Computed values

With TM, we obtain for a neutral Si vacancy (site 1 of 3) in Ge3Si3C2 (Pmm2) (32-atom cell) an average DOS within approximately ±0.4 eV of the Fermi level of 0.119 states/eV per atom.

With DFT-HSE06, we obtain for a Co dopant on a Pt site (site 3 of 3) in orthorhombic Sr2CaPt4Ga3 (C222) (sublattice concentration 1/12) an average DOS within approximately ±0.4 eV of the Fermi level of 0.391 states/eV per atom.

With DFT-HSE06, we obtain for SnGeSi4 (P-3m1) an average DOS within approximately ±0.4 eV of the Fermi level of 0.045 states/eV per atom.

Calculations on a neutral Ge interstitial in Cu2Ge (P4/nmm) (24-atom cell) with r2SCAN+D3(BJ)-ATM yield an average DOS within approximately ±0.4 eV of the Fermi level of 0.278 states/eV per atom.

With rMS-RPBEl, we obtain for tetragonal bismuth oxytelluride (I4/mmm) an average DOS within approximately ±0.4 eV of the Fermi level of 0.070 states/eV per atom.

With DFT-r2SCAN, we obtain for Co substituting for Ir in LaIrO4 (P21/c) (1 in 4) (remark: doubtful: the cells may be in different spin or electronic states, so their differences needn't come from the stated change) an average DOS within approximately ±0.4 eV of the Fermi level of 0.271 states/eV per atom.

Calculations on monoclinic Pd2ZnSi2 (C2/m) with DFT-PBEsol yield an average DOS within approximately ±0.4 eV of the Fermi level of 0.306 states/eV per atom, a VRH shear modulus G of 47.67 GPa, a VRH-averaged elastic modulus E of 128.0 GPa, a Poisson's ratio (Voigt–Reuss–Hill average) of 0.343, a longitudinal acoustic velocity (polycrystalline average) of 5.313 km s⁻¹ and a transverse sound velocity vt of the polycrystalline aggregate of 2.600 km s⁻¹.

Calculations on a neutral Sn vacancy (site 1 of 6) in Sn3Ge2 (Cm) (30-atom cell) with DFT-PBEsol yield an average DOS within approximately ±0.4 eV of the Fermi level of 0.290 states/eV per atom.

With DFT-r2SCAN, we obtain for a Mo dopant on a Nb site in rhombohedral Nb2Cr3Fe (R-3m) (sublattice concentration 1/8) an average DOS within approximately ±0.4 eV of the Fermi level of 0.804 states/eV per atom, a spin polarisation in the vicinity of the Fermi level of 15.25 %, a M_tot per cell of 14.04 Bohr magnetons and a largest single-site spin moment (m_max) of 2.521 Bohr magnetons.

With optPBE-vdW, we obtain for an In dopant on a Sn site (next to 2 Ge and 2 Sn) in monoclinic Sn2Ge3 (C2) (sublattice concentration 1/12) an average DOS within approximately ±0.4 eV of the Fermi level of 0.168 states/eV per atom.

With BEEF-vdW, we obtain for a neutral H interstitial in RhNi (I41/amd) (36-atom cell) an average DOS within approximately ±0.4 eV of the Fermi level of 1.626 states/eV per atom.

Calculations on monoclinic WPt4Cu3 (C2/m) with DFT-HSE06 yield an average DOS within approximately ±0.4 eV of the Fermi level of 0.339 states/eV per atom.

With DFT-r2SCAN, we obtain for a neutral Y vacancy in La3YSb4 (Cmmm) (32-atom cell) an average DOS within approximately ±0.4 eV of the Fermi level of 0.427 states/eV per atom.

Calculations on cubic Y6In2O (Fm-3m) with HSE03 yield an average DOS within approximately ±0.4 eV of the Fermi level of 0.801 states/eV per atom.

With HISS, we obtain for trigonal Ta5NbC3 (P3m1) an average DOS within approximately ±0.4 eV of the Fermi level of 0.198 states/eV per atom.

Calculations on monoclinic Ge2SbTe3 (P21/m) with vdW-DF-cx yield an average DOS within approximately ±0.4 eV of the Fermi level of 0.261 states/eV per atom.